Computed values

When W2V [P-3m1] is calculated with PET-OMat-S (machine-learned potential) (remark: without LO-TO splitting), the maximum zone-center phonon frequency (no LO-TO splitting) is 261 cm^-1.

When AuAlSe2 [P42/m] is calculated with DD-PBE0+SOC, the calculated E_gap is 3.96 eV.

When SrBaS2O6 [R-3] is calculated with hybrid DFT (HSE06) (remark: without LO-TO splitting), the maximum zone-center phonon frequency (no LO-TO splitting) is 995 cm^-1.

When Cd5Cu [P4/mmm] is calculated with DFT (r2SCAN) (remark: without LO-TO splitting), the maximum zone-center phonon frequency (no LO-TO splitting) is 150 cm^-1.

When Zr3HfN4Se2 [Cm] is calculated with PET-OMat-S (machine-learned potential), the volume is 15.4 A^3/atom.

We ran hybrid DFT (HSE06) on LaCoNiAs2 [I-4m2] (-1% uniaxial strain along [001]) (remark: doubtful; without LO-TO splitting) and found that its maximum zone-center phonon frequency (no LO-TO splitting) is 221 cm^-1.

When LuBa2PO6 [Fm-3m] is calculated with DD-r2SCANH, the calculated E_gap is 7.24 eV.

We ran hybrid DFT (HSE06) on SnCdNaCsS4 [I-4] and found that its volume is 29.3 A^3/atom.

We ran hybrid DFT (HSE06) on RuCaSr3N4 [P1] and found that its volume is 17.5 A^3/atom.

We ran PET-OMAD-S (machine-learned potential) on Ag4In [I4/m] and found that its formation enthalpy is -0.05 eV/atom.

When AlTi2NbB [P4/mmm] is calculated with DFT-PBEsol (remark: without LO-TO splitting), the maximum zone-center phonon frequency (no LO-TO splitting) is 738 cm^-1.

We ran PET-OMat-S (machine-learned potential) on AuCsS3 [C2/c] and found that its volume is 33.0 A^3/atom.